{"compound": "K₂H₂FeOF₅", "space_group": "C2/c", "method": "r²SCAN+rVV10", "largest local spin magnetic moment μ_spin [Bohr magnetons]": 4.145}
{"compound": "FeB (iron monoboride)", "space_group": "Cmcm", "method": "PBEsol+DMFT", "largest screened d-shell local moment in the paramagnetic phase [Bohr magnetons]": 0.791, "max. instantaneous d moment [Bohr magnetons]": 1.838}
{"compound": "zirconium tantalum carbide ZrTa₂C₃", "space_group": "Immm", "system": "neutral vacancy on the Zr sublattice, relative to the pure elements, supercell of 30 atoms", "method": "r2SCAN", "defect formation enthalpy ΔHf [eV]": 5.31}
{"compound": "KP₂BiSe₆", "space_group": "P2₁", "system": "neutral Se on the Bi site, periodic cell with 40 atoms", "method": "HSE06", "calculated widest band gap in the vicinity of the Fermi level [eV]": 1.308, "calculated electronic gap between occupied and empty levels [eV]": 0.972, "net spin magnetisation per cell [Bohr magnetons]": 1, "largest local spin magnetic moment μ_spin [Bohr magnetons]": 0.256}
{"compound": "Au₂Ag₃Cu₂ intermetallic", "space_group": "Cmmm", "method": "r²SCAN+SOC", "remark": "doubtful: it includes the strain energy of another functional's geometry", "formation energy from the elements [eV/atom]": -0.02}
{"compound": "Mg4MnSTe4", "space_group": "I-4", "system": "(100) surface, 9.8 Å film", "method": "PBEsol", "magnetic moment [Bohr magnetons per atom]": 0.50}
{"compound": "Cs2GeBr6", "space_group": "Fm-3m", "method": "PET-OMAD-S+D3(BJ) (machine-learned potential)", "formation energy from the elements [eV/atom]": -1.45}
{"compound": "barium ruthenium indium oxide Ba₂RuInO₆", "space_group": "Fm-3m", "method": "B1WC", "remark": "not the ground state", "calculated widest band gap in the vicinity of the Fermi level [eV]": 2.038, "calculated electronic gap between occupied and empty levels [eV]": 2.038, "largest local spin magnetic moment μ_spin [Bohr magnetons]": 2.027}
{"compound": "Zr₃IrGa₅ intermetallic", "space_group": "P31m", "system": "neutral vacancy on the Zr sublattice, periodic cell with 27 atoms", "method": "PBEsol", "density of states within about 0.4 eV of the Fermi energy [states/eV per atom]": 0.348}
{"compound": "K2N2Cl", "space_group": "C2/m", "system": "(010) surface, 10.5 Å film", "method": "r2SCAN", "mean nearest-neighbour distance [Å]": 2.177, "film thickness (nucleus to nucleus) [Å]": 8.655, "smallest interatomic separation [Å]": 1.147}
{"compound": "CaCu3SiGe3O12", "space_group": "R-3", "method": "PBEsol", "polycrystalline longitudinal elastic wave velocity vl [km s⁻¹]": 8.218, "polycrystalline transverse sound velocity [km s⁻¹]": 4.736, "Debye temperature from elastic wave velocities [K]": 747.8}
{"compound": "strontium calcium vanadium oxide Sr₃Ca₃V₄O₁₄", "space_group": "Cmmm", "method": "PBEsol+DMFT", "largest screened d-shell local moment in the paramagnetic phase [Bohr magnetons]": 0.562, "max. instantaneous d moment [Bohr magnetons]": 1.630, "ratio of the quasiparticle effective mass to the band mass": 1.694}
{"compound": "titanium molybdenum germanide Ti₂MoGe₂", "space_group": "P4/mbm", "system": "(100) face, 13.2 Å thick layer", "method": "r2SCAN", "surface energy per unit area [J/m²]": 2.34}
{"compound": "W₂Ga₂Al₇ intermetallic", "space_group": "C2/m", "system": "(010) face, 4.1 Å thick layer", "method": "HSE06", "density of states within about 0.2 eV of the Fermi energy [states/eV per atom]": 0.704}
{"compound": "gold indium germanide Au₈In₂Ge", "space_group": "Immm", "system": "(001) face, 17.7 Å thick layer", "method": "LDA", "electron work function [eV]": 4.68}
{"compound": "beryllium zinc telluride BeZnTe₂", "space_group": "I-42d", "method": "PBEsol", "bulk modulus K [GPa]": 55}